Simulation summary

Within PBEsol, Ba6PtNi [P-31c] is found to have a formation energy of -0.22 eV/atom.
MgLaCuAsP [Cm] was studied in WC (remark: doubtful: it includes the strain energy of another functional's geometry), where its formation energy equals -0.85 eV/atom.
MnNiGe [Pnma] was studied in PBEsol, where its formation energy equals -0.27 eV/atom.
AgAuGa2Se4 [I-4] was studied in WC (remark: doubtful: it includes the strain energy of another functional's geometry), where its formation energy equals -0.35 eV/atom.
Within HSE06, CuAg3Sb4S8 [Pm] is found to have a formation energy of -0.24 eV/atom.
HoNi2B2C [I4/mmm] was studied in r²SCAN, where its formation energy equals -0.52 eV/atom.
HfZrTi3N5 [R3m] was studied in MACE-MPA-0 (machine-learned potential), where its formation energy equals -1.75 eV/atom.
ZrIr2Ni [P4/mmm] was studied in optB88-vdW (remark: doubtful: it includes the strain energy of another functional's geometry), where its formation energy equals -0.67 eV/atom.
Within r²SCAN+D3(BJ), NaTlO2 [I41/amd] is found to have a formation energy of -1.25 eV/atom.
Ca3Ga2Ge2 [Immm] was studied in MACE-MPA-0 (machine-learned potential), where its formation energy equals -0.61 eV/atom.
Ba4Te3Se [Im-3m] was studied in PET-OMAD-S (machine-learned potential), where its formation energy equals -1.66 eV/atom.
Pt2AuAg3 [P-3m1] was studied in HSE06 (remark: doubtful: it includes the strain energy of another functional's geometry), where its formation energy equals -0.07 eV/atom.
Mg2Zn3S2Te3 [R3m] was studied in SevenNet-l3i5 (machine-learned potential), where its formation energy equals -0.74 eV/atom.
LaPdRh3Hg [R3m] was studied in PBEsol+SOC (remark: doubtful: it includes the strain energy of another functional's geometry), where its formation energy equals -0.33 eV/atom.
HfTa2Si2 [P4/mbm] was studied in HSE06, where its formation energy equals -0.75 eV/atom.
Sc5PtIn4 [P4/mmm] was studied in SG4 (remark: doubtful: it includes the strain energy of another functional's geometry), where its formation energy equals -0.63 eV/atom.
Within r²SCAN, Fe6Co6NiPt [Amm2] is found to have a formation energy of -0.06 eV/atom.
Within r²SCAN+SOC, YScTi2V2Ir4 [C222] is found to have a formation energy of -0.74 eV/atom.
Within MACE-MPA-0 (machine-learned potential), Hf2TiZrO8 [I-4] is found to have a formation energy of -3.51 eV/atom.
Within PBEsol, CdIn2SiAs4 [I-42m] is found to have a formation energy of -0.14 eV/atom.
Within r²SCAN+rVV10, Pt2SSe2Te [Cm] is found to have a formation energy of -0.42 eV/atom.
Mo2Ni [I4/mcm] was studied in LDA (remark: doubtful: it includes the strain energy of another functional's geometry), where its formation energy equals 0.05 eV/atom.
Within rev-vdW-DF2, MnFe2Al3 [P4/mmm] (remark: doubtful: it includes the strain energy of another functional's geometry) is found to have a formation energy of -0.33 eV/atom.
Within BLYP, MoWIn2O8 [P-1] (remark: doubtful: it includes the strain energy of another functional's geometry) is found to have a formation energy of -1.86 eV/atom.